Calculated properties

one excess H₂O, molecular or hydrolysed into two hydroxyls, in a-InZnO (In:Zn = 2:1) (mean of void-adjacent sites) was studied in HSE06 (remark: a learned potential made the glass; not checked against measurements, and a related check on crystals missed), where its E(2 OH) − E(intact molecule) equals -0.63 eV. lutetium atom replacing tungsten in a free-standing 2H-WS₂ monolayer was studied in r2SCAN+rVV10 (remark: such values missed their lab check), where its charge-state transition level (+/0) referenced to the VBM equals -0.13 eV, its donor ionization energy (+/0) equals 2.11 eV, its charge-state transition energy E(+1/0) on the absolute vacuum scale equals -6.09 eV, its acceptor ionization energy (0/−) equals 0.79 eV, its charge-state transition level (0/−) under the CBM equals 1.19 eV and its charge-state transition energy E(0/-1) on the absolute vacuum scale equals -5.16 eV. the oxidation of a model Si(100) site by H₂SO₅ in water (Si-Si bond of SiF₂-Si, edge of a Si10 cage with H caps) (3 extra waters included explicitly, relative to the preassociated etchant at 1 M, multistep oxidation path) was studied in ωB97M-V/SMD//B3LYP-D4 (remark: this method missed its lab check), where its Gibbs energy change ΔG for forming the prereaction complex from the separated reactants at 25 °C equals 31.2 kJ mol⁻¹, its G_rel of the Si–O bond-forming, H-transfer transition state TS1 (25 °C, zero at separated reactants) equals 71.5 kJ mol⁻¹, its ΔG of the adduct intermediate with respect to the separate reactants at 25 °C equals 63.0 kJ mol⁻¹, its relative Gibbs energy of TS2 at 25 °C (forming Si-O, breaking Si-Si and O-O, transferring H, separated reactants = 0) equals 82.0 kJ mol⁻¹ and its ΔG of the product complex vs. separated reactants (25 °C) equals -502.7 kJ mol⁻¹. Within r2SCAN+rVV10, the reaction Si-O-H* + AlMe3 → Si-O-AlMe2* + CH4 (next cycle's ligand exchange; following O-H* + SiCl4 → O-SiCl3* + HCl and then O-SiCl3* + H2O → O-SiCl2(OH)* + HCl and then O-SiCl2(OH)* + H2O → O-SiCl(OH)2* + HCl and then O-SiCl(OH)2* + H2O → O-Si(OH)3* + HCl; the grafted Si is bonded to one O of the surface) on α-cristobalite SiO₂(101) at a hydroxyl coverage of 4.9 nm⁻² (one OH per silanol Si) (simulation cell of area 1.63 nm²) is found to have a ΔZPE (adsorbed reactants → transition state) of -0.09 eV, a ZPE contribution to the barrier height measured from the separated reactants of -0.03 eV, a ΔE_ZPE for reactant adsorption before reaction of 0.07 eV and a change in zero-point energy from isolated reactants to isolated products of 0.06 eV. An ordered monolayer of the carboxylic acid C19H38O2 (R-COOH → RCOO* + ½ H2, R = octadecyl) on bare Pd(111) (3.81 molecules per nm², 1 per cell) was studied in BEEF-vdW on rev-vdW-DF2 geometries (remark: not checked against measurements; r2SCAN+rVV10's magnetism here may be an artefact), where its grafting energy per molecule from the vapour onto the ungrafted surface (favourable when negative) equals -1.22 eV and its work function of the bare surface equals 5.46 eV. Within r²SCAN, an O atom (bonded to 3 Ga; 3.66 Å from the defect) at interstitial H (charge -1; as H on metal; nearest metals Ga at 1.5 Å, Ga at 2.2 Å, Ga at 2.7 Å, Ga at 2.8 Å and Ga at 2.9 Å) in amorphous Ga2O3 (remark: not checked against measurements; a learned potential made the glass; usually not the lowest form at this charge; without the cell's charged background, about 0.2 eV higher per unit of positive charge; with the core hole its sign may differ) is found to have an O 1s BE shift (initial state only) vs. mean O BE of the defect-free film of -0.07 eV and an initial-state ΔBE(O 1s) vs. the same atom without the defect of -0.20 eV. Within PBEsol ΔSCF on r2SCAN+rVV10 geometries, a Hf atom (bonded to 4 Cl, and to 2 O of the surface) of intact adsorbed HfCl4 on OH- and H-passivated Ge(100)-2×1 (one of each per dimer, OH lining one side of the row and H the other) (at a coverage of 0.78/nm²) (remark: not checked against measurements; at best metastable, as a reacted form is lower; less sure, as electrons probably drifted into a level that the hole pulls down; less sure for a transition metal in a compound) is found to have a ΔEB(Hf 4f7/2) relative to Hf bound to 4 Cl in HfCl₄(g) of -2.73 eV. the (103)[010] symmetric tilt grain boundary in C11b MoSi2 (laterally clamped tension normal to the boundary at 0 K, bicrystal with 36 sites, least width 3.2 Å, boundary spacing 12 Å, 450 eV energy cutoff, clean bicrystal length as gauge length, tension counted positive) was studied in r²SCAN, where its normal stress σn (ε = 0%) equals -0.1 GPa, its normal stress σn (ε = 3%) equals 12.7 GPa, its normal stress σn (ε = 6%) equals 22.3 GPa, its normal stress σn (ε = 9%) equals 28.3 GPa, its normal stress σn (ε = 12%) equals 32.2 GPa and its normal stress σn (ε = 13.5%) equals 33.6 GPa.